Simulation summary

Crystal & System & Method & Bader charge on Si [e] & Δz of the Si atom (positive outward) [Å] & Shortest bond distance from the Si atom to the surface [Å] & Number of bonds anchoring the silicon atom to the surface that remain \\
\hline
F/NH-terminated β-Si3N4(0001) (6.0 F/nm², 6.0 NH/nm²) & top Si atom (originally bonded to 3 N and 1 F) carrying 1 Br (the surface has 1 F fewer), 1.50 nm² slab cell & r2SCAN+rVV10 & 3.13 & 0.03 & 1.69 & 3 \\